Calculated properties

At the r²SCAN+U level, Bi₄CaCu₃O₁₂ (space group Im3̄, #204) shows a density of states at the Fermi level with spin-orbit coupling of 0.14 per eV per atom.
According to r²SCAN, Fe₅Hf₆Mn (space group Immm, #71) has a density of states at the Fermi level with spin-orbit coupling of 0.21 per eV per atom and a spin-orbit-corrected cohesive energy E_coh of 5.32 eV atom⁻¹.
According to r²SCAN, Nb₆Ta₅W (space group Immm, #71) has a density of states at the Fermi level with spin-orbit coupling of 1.23 per eV per atom and a spin-orbit-corrected cohesive energy E_coh of 6.94 eV atom⁻¹.
According to r²SCAN, MoV₆W₃ (space group P2₁/m, #11) has a density of states at the Fermi level with spin-orbit coupling of 0.90 per eV per atom.